Simulation summary

r²SCAN+U predicts that Sr2ScCrO6 (space group C2/m) has a Curie temperature of 59 K, a magnetic transition temperature (MFA) of 76 K, a Curie–Weiss θ of 76 K, a magnon band width of 64 meV, a spin wave stiffness parameter D_sw of 190 meV Å² and an A_ex of 0.63 pJ/m.